Calculated properties

Task: estimate the DFT-PBEsol result for the In3P2Sb(010) surface (Imm2) (13.1 Å thick film).
Answer: ionization energy 4.64 eV

Q: What does PBE+D3(BJ) give for a 2D sheet of BiSbSeTe2 (R3m) (2-layer-thick film) (remark: doubtful)?
A: The ionization energy is 4.96 eV.